Computed values

Compound & Case & Method & Remark & Work function of the uncoated surface [eV] \\
\hline
bare Ir(111) substrate & ordered monolayer of the carboxylic acid C9H18O2 (R-COOH → RCOO* + ½ H2, R = octyl), coverage 4.49 molecules nm⁻², 2 per surface cell & BEEF-vdW on rev-vdW-DF2 geometries & not checked against measurements & 5.72 \\